Ag3PSe4 (P-43m) by HSE06 => shear modulus (VRH average) 11.24 GPa, VRH Young's modulus 31.12 GPa, elastic stiffness constant C11 56.28 GPa, elastic stiffness constant C12 39.00 GPa, elastic stiffness constant C44 13.41 GPa, Poisson's ratio (Hill) 0.384
ZnGe2O5 (C2/c) by SevenNet-0 (machine-learned potential) => shear modulus (VRH average) 56.36 GPa, VRH Young's modulus 149.7 GPa, Poisson's ratio (Hill) 0.328, polycrystalline longitudinal sound velocity 6.565 km s⁻¹, polycrystalline transverse sound velocity 3.320 km s⁻¹, Debye temperature from elastic constants 486.8 K
tantalum titanium carbide (TaTi3C4) (Pm-3m) by MACE-MPA-0 (machine-learned potential) => shear modulus (VRH average) 220.0 GPa, VRH Young's modulus 530.2 GPa, elastic stiffness constant C11 649.7 GPa, elastic stiffness constant C12 124.5 GPa, elastic stiffness constant C44 195.4 GPa, Poisson's ratio (Hill) 0.205
Ga4P2AsSb (P3m1) by PET-OMat-S (machine-learned potential) => shear modulus (VRH average) 34.02 GPa, VRH Young's modulus 85.72 GPa, elastic stiffness constant C11 104.3 GPa, elastic stiffness constant C12 38.24 GPa, elastic stiffness constant C13 30.32 GPa, elastic stiffness constant C33 130.0 GPa
Ir-Ni-Cu compound IrNiCu2 (Pmm2) by PET-OMat-S (machine-learned potential) => shear modulus (VRH average) 69.91 GPa, VRH Young's modulus 186.8 GPa, Poisson's ratio (Hill) 0.336, polycrystalline longitudinal sound velocity 4.724 km s⁻¹, polycrystalline transverse sound velocity 2.349 km s⁻¹, Debye temperature from elastic constants 339.2 K
NiIrSrBaO6 (F-43m) by MACE-MPA-0 (machine-learned potential) => shear modulus (VRH average) 61.34 GPa, VRH Young's modulus 158.8 GPa, highest Gamma-point phonon wavenumber of the calculated cell 717.5 cm^-1, Poisson's ratio (Hill) 0.295, polycrystalline longitudinal sound velocity 5.407 km s⁻¹, polycrystalline transverse sound velocity 2.917 km s⁻¹
molybdenum tin silicide (Mo2Sn3Si) (Fmm2) by PET-OMat-S (machine-learned potential) => shear modulus (VRH average) 72.68 GPa, VRH Young's modulus 183.1 GPa, Poisson's ratio (Hill) 0.259, polycrystalline longitudinal sound velocity 5.253 km s⁻¹, polycrystalline transverse sound velocity 2.995 km s⁻¹, Debye temperature from elastic constants 367.1 K
Ti-W-Ga compound TiW6Ga (Amm2) by PET-OMat-S (machine-learned potential) => shear modulus (VRH average) 90.84 GPa, VRH Young's modulus 240.9 GPa, Poisson's ratio (Hill) 0.326, polycrystalline longitudinal sound velocity 4.721 km s⁻¹, polycrystalline transverse sound velocity 2.398 km s⁻¹, Debye temperature from elastic constants 317.3 K
orthorhombic NiTiSi by PET-OMAD-S (machine-learned potential) => shear modulus (VRH average) 104.1 GPa, VRH Young's modulus 260.0 GPa, Poisson's ratio (Hill) 0.248, polycrystalline longitudinal sound velocity 7.312 km s⁻¹, polycrystalline transverse sound velocity 4.230 km s⁻¹, Debye temperature from elastic constants 597.5 K
hafnium niobium antimonide (Hf2NbSb) (P4/mmm) by PET-OMat-S (machine-learned potential) => shear modulus (VRH average) 60.55 GPa, VRH Young's modulus 156.3 GPa, elastic stiffness constant C11 194.3 GPa, elastic stiffness constant C12 118.5 GPa, elastic stiffness constant C13 63.64 GPa, elastic stiffness constant C33 241.6 GPa
AgHg2GaSe4 (I-42m) by PET-OMat-S+D3(BJ) (machine-learned potential) => shear modulus (VRH average) 14.09 GPa, VRH Young's modulus 38.76 GPa, elastic stiffness constant C11 63.11 GPa, elastic stiffness constant C12 47.56 GPa, elastic stiffness constant C13 46.65 GPa, elastic stiffness constant C33 59.89 GPa
Sr3SSe2 (P-3m1) by PET-MAD-S 1.6 (machine-learned potential) => shear modulus (VRH average) 31.55 GPa, VRH Young's modulus 77.40 GPa, elastic stiffness constant C11 87.13 GPa, elastic stiffness constant C12 24.10 GPa, elastic stiffness constant C13 30.71 GPa, elastic stiffness constant C33 79.69 GPa